| Crystal | Symmetry | Theory | Remark | ΔHf [eV atom⁻¹] |
|---|---|---|---|---|
| full-Heusler TaFe2Ga | - | MS2 | - | -0.41 |
| intermetallic RuNi3Al4 | Im-3m, #229 | HSE06 | - | -0.79 |
| intermetallic CaNi | P6_3/mmc, #194 | LDA | doubtful: it includes the strain energy of another functional's geometry | -0.05 |
| barium molybdenum selenide BaMoSe4 | I4_1/a, #88 | PBEsol | - | -0.77 |